## TiV3N4 (Pm-3m, #221)
DFT-r2SCAN results
volume: 9.1 Å³/atom

## Pb8Ti7WO24 (Pm-3m, #221)
DFT-HSE06 results
volume: 12.2 Å³/atom

## BaAg4 (C2/m, #12)
DFT-r2SCAN results
volume: 25.0 Å³/atom

## Fe5Ni2 (I4/mmm, #139)
DFT-r2SCAN results
volume: 11.5 Å³/atom

## HgZnO2 (R-3m)
DFT-r2SCAN results
volume: 13.4 Å³/atom

## SrAuO2 (C2/m)
DFT-r2SCAN results
volume: 15.8 Å³/atom

## TaRhP (Pnma, #62)
r²SCAN+rVV10 results
volume: 14.0 Å³/atom

## Ba4Cu40P16N (P1, #1), without spin polarization
DFT-r2SCAN results
volume: 14.2 Å³/atom